Calculated properties

Calculations on rhombohedral CuAl2Co2 in R3m with PBEsol yield a net magnetic moment μ of 0.31 μB per atom.
Calculations on YPt2Ni in P4/mmm with WC yield a net magnetic moment μ of 0.10 μB per atom.
Calculations on cubic VHf in Pm-3m (noncoplanar tetrahedral spin state) with WC yield a net magnetic moment μ of 0.00 μB per atom.
Calculations on trigonal MnAs2O6 in P-31m (uud state) with LDA (VWN)+U yield a net magnetic moment μ of 0.19 μB per atom.
Calculations on cubic NiPt7 in Fm-3m (ferromagnetic configuration) with AM05 yield a net magnetic moment μ of 0.23 μB per atom.
Calculations on trigonal Al2CuCo3 in P3m1 (at 6 GPa) with PBEsol+SOC (remark: doubtful) yield a net magnetic moment μ of 0.28 μB per atom.
With HSE12, we obtain for tetragonal Zr2Pr2O5S2 in I4/mmm a net magnetic moment μ of 0.36 μB per atom.
In experiments on PtCo (CuAu type, P4/mmm) at ambient pressure, the saturation moment per atom is 1 μB (0 K, ordered state). Calculations on rhombohedral PtCo in R-3m (at 9 GPa) with PBEsol yield a net magnetic moment μ of 1.03 μB per atom.
With mBEEF, we obtain for rhombohedral In3VO6 in R3 (opposite spins on successive (0001) layers) a net magnetic moment μ of 0.00 μB per atom.
Calculations on triclinic C8H24N6NiO4 in P-1 with HSE06+SOC yield a net magnetic moment μ of 0.05 μB per atom.
With TASK, we obtain for tetragonal CrO in P4_2/mmc a net magnetic moment μ of 0.00 μB per atom.
Calculations on cubic Ni7Ta in Fm-3m (in the CrNi7 lattice) with PBEsol yield a net magnetic moment μ of 0.08 μB per atom.
Calculations on Sc3Ag3MnSe8 in R-3m with PBEsol yield a net magnetic moment μ of 0.20 μB per atom.
With WC, we obtain for tetragonal AgCuCo4 in P4/mmm a net magnetic moment μ of 1.06 μB per atom.
With r2SCAN, we obtain for orthorhombic Pd4Mn2SiGe in Amm2 (opposite spins on successive (110) layers) a net magnetic moment μ of 0.00 μB per atom.
With HSE06, we obtain for cubic NbFePb2O6 in Fm-3m (uniaxial strain ∥ [110]: +2.4%) (remark: not the ground state) a net magnetic moment μ of 0.50 μB per atom.